DFT results

| Crystal | System | Method | Lattice constant a [Å] | Average distance from the dopant site to its nearest neighbor [Å] | Change in cell volume per atom [%] |
|---|---|---|---|---|---|
| γ-Ni2O4Si | selenium at the oxygen position (SeO), 1 out of 16 | r2SCAN meta-GGA | 8.213 | 2.182 | 6.444 |